First-principles data

Crystal  Space group  Case  Method  Remark  Result
the gas-phase dissociative electron attachment e⁻ + GeH2(OH) → GeH2 + OH⁻  -  -  CCSD(T)//ωB97X-D3(BJ)  not checked against measurements  0 K thermochemical threshold energy 1.37 eV
reaction Ir(C2H4)2Cp(g) + 37/4 O2(g) → Ir(s) + C2H4(g) + 7 CO2(g) + 9/2 H2O(g)  -  -  ωB97M(2) with measured sublimation enthalpies  the same calculation in ωB97M-V missed its lab check  enthalpy change of the reaction at 298 K -40.19 eV
polar Pca2₁ phase of ZrO₂ with 6.25 cat.% Ti  -  (001) layer strained biaxially by -1%, random alloy modelled by a single Zr₃₀Ti₂O₆₄ SQS, no domain walls, long axis as 1 and polarization direction as 3, fluorite taken as the nonpolar reference  r2SCAN+rVV10  not checked against measurements  piezoelectric coefficient e33 -1.53 C/m²; piezoelectric coefficient e31 -1.86 C/m²; piezoelectric coefficient e32 -2.26 C/m²; piezoelectric coefficient e15 -0.28 C/m²; piezoelectric coefficient e24 0.82 C/m²
an isolated pair of neutral Ga and Se atoms  -  lowest electronic state found, relative to the separate atoms  scalar-relativistic ωB97M-V  not checked against measurements  E_int at R = 0.6 Å 935.7 eV; E_int at R = 0.7 Å 543.7 eV; E_int at R = 0.8 Å 305.3 eV; E_int at R = 0.9 Å 178.7 eV; E_int at R = 1 Å 108.8 eV; E_int at R = 1.1 Å 68.03 eV
4H-SiC  P63mc  Pd on Si's site, on the hexagonal site of Si, net spin 3 μB at charge -1 and 2 μB at charge -2  DD-r2SCAN + one-dimensional multiphonon theory with HSE06 coupling  from an extrapolated curve; such values missed their lab check badly, and real capture can be far faster  direct nonradiative multiphonon electron capture cross section at T = 300 K, initial charge state -1 1.7e-18 cm²
EuGe2-type calcium disilicide  No. 164  r2SCAN lattice parameters and atomic positions  r2SCAN + Boltzmann transport with a constant mean free path  not checked against measurements  transverse orbital magnetoresistance ratio averaged over three axes for field times mean free path of 100 T nm 0.74 %; transverse orbital magnetoresistance ratio averaged over three axes for field times mean free path of 1000 T nm 40 %; orbital Δρ_∥/ρ_0 averaged over three axes at Bℓ = 100 T·nm 0.21 %; orbital Δρ_∥/ρ_0 averaged over three axes at Bℓ = 1000 T·nm 8.4 %
amorphous AlN  -  one H2 molecule, at one cell's lowest site, centred 2.36 Å from the nearest atom of the undisturbed glass, closest contact H to N 2.20 Å  rev-vdW-DF2 on r2SCAN+rVV10 geometries  not checked against measurements; a learned potential made the glass; for the intact gas, which may also react with the glass  binding energy of the dissolved species in the host (free gas as zero, negative if bound) 0.66 eV
zinc-blende BP  F-43m  Zr on B's site  r2SCAN with HSE06 band edges  unreliable, as a larger cell changes the relaxation energy greatly; this method missed its lab check on levels  mean phonon energy E_ph for capture of a hole by the 0 charge state 25 meV
fluorinated bixbyite In2O3(111), with 3.4 F per nm²  -  reaction In* + 3 F* + 2 Ga(NMe2)3(g) → In vacancy + InF(NMe2)2(g) + 2 GaF(NMe2)2(g) at a top In atom (originally bonded to 3 O and 3 F), 1.78 nm² cell  ωB97M-V//r2SCAN+rVV10  r2SCAN+rVV10 missed its lab check on which materials etch  overall reaction energy per atom removed 6.23 eV
layer-doped Pca21 HfO₂ (Sr cation fraction 6.25%, adjacent cation planes parallel to the ab plane filled in succession, charge compensated by vacancies on 3.12% of the O sublattice)  -  Hf₃₀Sr₂O₆₂ cell at its equilibrium lattice parameters  DFT-r2SCAN  not checked against measurements  a 5.256 Å; b 5.052 Å; lattice parameter c 5.110 Å
one hydrogen atom introduced into the amorphous Ir₄₅Ta₅₅ structure  -  top of the lowest-barrier long-range migration path in one cell, tantalum neighbors at 1.80, 1.80 and 1.83 Å  DFT-r2SCAN  a learned potential made the glass  Bader charge on H -0.57 e; approximate partial volume of H 2.0 Å^3; maximum host-atom displacement (Ta atom) 0.28 Å
indium zinc oxide (amorphous, 1 In per 1 Zn)  -  Zn atom (bonded to 4 O at 1.96 to 2.27 Å), pristine, quenched model 3  LAK on r2SCAN geometries  such values missed their lab check; a learned potential made the glass; the sign means little, as η is near 1  ⁶⁷Zn quadrupolar coupling constant C_Q 21.3 MHz
splitting of surface-bound SiClF into surface-bound SiF and one chlorine adatom on the silicon/titanium-terminated (131) face of C54 TiSi₂ (a-axis shortest, c-axis longest)  -  -  rev-vdW-DF2  this method missed its lab check; no saddle was found on the path  maximum energy along the proposed reaction path, relative to the adsorbed reactant 0.02 eV
Si(100)-(2×1) passivated with one Br per dimer atom (two per dimer)  -  etch step (*Si)2(*SiBr)SiBr + H(g) → Si-H-Si, with the radical bridging the two atoms whose bond has parted (H• breaking the Si-Si back bond), cell area 1.18 nm²  RPBE//r2SCAN+rVV10  not checked against measurements  binding energy of the reactant on the surface before reaction (negative if bound) 0.09 eV; reaction energy referenced to the separated reactants -0.70 eV
hydrogenated amorphous silicon nitride (a-SiN:H, 20 at.% H, Si₄₄N₆₂H₂₆ supercell)  -  reaction Si-N + HF → Si-F + H-N of one molecule with one Si-N bond, for cleavage of one 1.86 Å bond chosen for its low final-state energy, with attack on Si bound to 4 N and the leaving N bridging 3 Si at 120° and 128° to the cleaved bond  rev-vdW-DF2 on r2SCAN+rVV10 geometries  the same calculation in r2SCAN+rVV10 missed its lab check on reaction energies; the glass is a bond-switching model  reaction energy relative to the gas-phase molecule and the pristine glass (negative = exothermic) -1.48 eV
amorphous SiO2 of ordinary density, built by bond switching  -  one Ar atom  transition-state theory on r2SCAN on r2SCAN+rVV10 geometries  the same calculation in r2SCAN+rVV10 missed its lab check on average over such films; the glass is a bond-switching model; uncertain by an order of magnitude or more; this model of silica is too open, and so too permeable  log₁₀[P/(mol m⁻¹ s⁻¹ Pa⁻¹)] for the dilute gas at 25 °C, 5-cell median -34.4; log₁₀[P/(mol m⁻¹ s⁻¹ Pa⁻¹)] for the dilute gas at 200 °C, 5-cell median -26.9; log₁₀[P/(mol m⁻¹ s⁻¹ Pa⁻¹)] for the dilute gas at 400 °C, 5-cell median -23.1; log₁₀[P/(mol m⁻¹ s⁻¹ Pa⁻¹)] for the dilute gas at 900 °C, 5-cell median -19.3
the gas-phase reaction V(NtBu)(OiPr)3 → V(NtBu)H(OiPr)2 + Me2CO  -  -  ωB97M(2)//PBE0-D3(BJ)  not checked against measurements  enthalpy of reaction at 298 K 177.1 kJ mol⁻¹
rutile germanium dioxide  No. 136  (Va_Ge + Va_O) complex, charge -1, spin 1/2, about Cs symmetry, nucleus: Ge with 6 O at 1.87 to 1.95 Å, 3.36 Å from the atom with the most spin  DFT-HSE06  -  germanium-73 quadrupole coupling constant (QCC) 17.5 MHz; asymmetry of the EFG tensor 0.84; Voronoi spin population of the atom 0.000 electrons
Si2N2O  Cmc21  Al on Si's site next to a vacancy of N, charge -1, spin 1/2, about C1 symmetry, nucleus: O with 2 Si at 1.62 to 1.65 Å, 3.69 Å from the atom with the most spin  DFT-HSE06  -  ¹⁷O A-tensor eigenvalue of smallest magnitude -32.5 MHz; ¹⁷O HFC principal value A_ii (second largest in magnitude) -33.1 MHz; ¹⁷O A-tensor eigenvalue of largest magnitude -41.6 MHz; core-polarization contribution to the ¹⁷O isotropic hyperfine coupling constant 1.38 MHz
IGZO (InGaZnO₄)  No. 10  Au_Ga, cation-ordered cell, M = 0 μB at charge 0, M = 1 μB at charge -1  DD-r2SCAN  such values missed their lab check  relaxation energy in charge state 0, from the equilibrium geometry of charge state -1 1.22 eV; dimensionless Huang–Rhys coupling constant S for the defect relaxing in charge state 0 from its charge -1 geometry 44; effective mode energy in charge state 0, one-dimensional 0/-1 configuration coordinate 24 meV; relaxation energy in charge state -1, from the equilibrium geometry of charge state 0 1.44 eV; dimensionless Huang–Rhys coupling constant S for the defect relaxing in charge state -1 from its charge 0 geometry 57; effective mode energy in charge state -1, one-dimensional 0/-1 configuration coordinate 22 meV
gaseous GeEtCl2  -  name: dichloro(ethyl)germanium  r2SCAN-D4//ωB97X-D3(BJ)  not checked against measurements  IE_v 8.51 eV; adiabatic ionization potential 7.60 eV; electron affinity (vertical) 1.84 eV; adiabatic EA 2.71 eV; vertical detachment energy of the anion 3.20 eV
isolated neutral Sr–La atom pair  -  lowest state found, E(AB) − E(A) − E(B)  scalar-relativistic LDA  not checked against measurements  E_int at R = 1.4 Å 58.27 eV; E_int at R = 1.5 Å 40.24 eV; E_int at R = 1.6 Å 27.80 eV; E_int at R = 1.8 Å 12.86 eV; E_int at R = 2 Å 5.574 eV; E_int at R = 2.2 Å 2.089 eV
bare TiN(100)  -  reaction GaMe3 → C3H8Ga* + H* (by C-H scission, with the H going to the surface's N; GaMe3 = trimethylgallium), 1.16 nm² cell, gas at 10 Pa  transition-state theory on r2SCAN+rVV10  this method missed its lab check on sticking probabilities; the product can fall back, so it assumes a further step that takes 1 s; with estimated vibrations  log10 of the net rate per site in s⁻¹ at 150 °C, for this reaction in the absence of competing ones -14.7; log10 of the net rate per site in s⁻¹ at 250 °C, for this reaction in the absence of competing ones -12.5; log10 of the net rate per site in s⁻¹ at 350 °C, for this reaction in the absence of competing ones -12.8; log10 of the net rate per site in s⁻¹ at 450 °C, for this reaction in the absence of competing ones -13.0
reactant complex (RC) for the addition reaction MoOCl₃ + CH₃OH → Mo(CH₃O)(OH)Cl₃ in the gas phase  -  total electron spin 1/2  ωB97X-D3(BJ)  -  length of the H–O bond that is cleaved in the reaction 0.97 Å; Mayer bond order (MBO) of the H–O bond cleaved during the reaction 0.93; distance between the Mo and O atoms that become bonded in the reaction 2.18 Å; molybdenum-oxygen bond order from Mayer analysis for the bond that the reaction forms 0.34; distance between the H and O atoms that become bonded in the reaction 3.29 Å; hydrogen-oxygen bond order from Mayer analysis for the bond that the reaction forms 0.00
CO-adsorbed hydroxylated wurtzite ZnO(0001) slab with 5.6 bridging OH/nm²  -  molecular adsorption, coverage 0.92 nm⁻²  ωB97M-V//r2SCAN+rVV10  not checked against measurements; the slab has an unscreened polarization field; a bond of the surface opens  adsorption energy, defined as E(adsorbate/surface) − E(surface) − E(free adsorbate) -0.40 eV
molybdenum (Mo)  No. 229  freestanding 2.23-nm-thick (110)-oriented thin film, 10 atomic layers thick, [1-1-1] transport at 300 K, states projected onto atom-centered spheres  DFT-r2SCAN  -  relative contribution of atomic layer 1 from the top to the ballistic conductance 15.6 %; relative contribution of atomic layer 2 from the top to the ballistic conductance 8.2 %; relative contribution of atomic layer 3 from the top to the ballistic conductance 8.9 %; relative contribution of atomic layer 4 from the top to the ballistic conductance 8.8 %; relative contribution of atomic layer 5 from the top to the ballistic conductance 8.5 %
ferroelectric LiNbO3  R3c  W on Nb's site  DD-RSH-CAM  the carriers may be the host's own; a charge may not be stable  lower end of the stable charge-state range -2 e
the aqueous cleavage of the P-O bond of [P(O)(OH)2-OP(O)2(OH)]⁻ by water  -  3 further explicit waters, in pure water, direct path with no adduct  PBE0-D3(BJ)/SMD//B3LYP-D4  this method missed its lab check  ΔG of the reactant complex vs. separated reactants (25 °C) -26.7 kJ mol⁻¹; Gibbs energy of the transition state relative to the separated reactants (P-O forms and P-O breaks, 25 °C) 97.5 kJ/mol; G(product complex) − G(separated reactants) at 25 °C -49.5 kJ mol⁻¹
polar orthorhombic (Pca21) HfO2  -  (111) film at 0% biaxial strain  DFT-r2SCAN  not checked against measurements  a 5.247 Å; b 5.030 Å; lattice parameter c 5.059 Å
Sn₂Lu  No. 63  r2SCAN-relaxed structure, c < a < b  PBEsol + Boltzmann transport with a constant relaxation time  the same calculation in r2SCAN missed its lab check on Hall coefficients for a constant mean free path; the mean Hall coefficient's sign depends on the scattering that is assumed  ordinary Hall coefficient R_0 at 295 K in a weak field parallel to a (negative for electron-like carriers) -0.899 ×10⁻¹⁰ m³/C; 295 K ordinary Hall coeff. (low field, B along b, − for electrons, + for holes) -1.43 ×10⁻¹⁰ m³/C; low-field ordinary Hall coeff. (295 K, B ∥ c, n-type negative) -1.85 ×10⁻¹⁰ m³/C; direction-averaged initial slope dρ_H/dB of the ordinary Hall resistivity at 295 K (negative if electron-like) -1.39 ×10⁻¹⁰ m³/C
ruthenium aluminide (RuAl)  No. 221  F bound to the Al vacancy, F with 2 Al and 2 Ru neighbors, one Ru leaving its site to form the antisite Ru_Al  DFT-r2SCAN  -  shortest fluorine-aluminum distance 1.94 Å; shortest fluorine-ruthenium distance 2.47 Å; off-centre distance of fluorine from the closest ideal ruthenium site (vacated) 0.97 Å
reaction Al(Me-amd)(CH3)2* → Al(CH3)2* + Me-amd* on Ni(111)  -  Me-amd: N,N'-dimethylacetamidinate  harmonic transition-state theory on r2SCAN+rVV10//rev-vdW-DF2  the same calculation in rev-vdW-DF2 missed its lab check on barriers  log10 of the forward rate coefficient in s⁻¹ at 200 °C 9.6; log10 of the forward rate coefficient in s⁻¹ at 300 °C 10.2; log10 of the forward rate coefficient in s⁻¹ at 400 °C 10.7; log₁₀(k_−1/s⁻¹), reverse step, per site with θ = 1 for each reacting adsorbate, T = 300 °C 10.1; log₁₀ of the surface reaction probability per collision from the gas phase at 300 °C 0.0